First-principles data

clean NiSi(010) surface (MnP-type structure), A = 114 Å² per surface cell by LAK + Boltzmann transport (remark: the same calculation in r2SCAN missed its lab check on pure metals) -> diffuseness 1 - p of electron scattering (share of drift momentum lost, 0 if specular) 0.400, added resistivity times thickness per surface of a thick film (averaged over current directions) 8.69 μΩ cm nm, added resistivity times thickness per surface of a thick film (current along [100]) 4.91 μΩ cm nm, added resistivity times thickness per surface of a thick film (current along [001]) 12.48 μΩ cm nm, diffuseness 1 - p of electron scattering (share of drift momentum lost, 0 if specular) (before relaxation) 0.329, added resistivity times thickness per surface of a thick film (if it were fully diffuse) 21.75 μΩ cm nm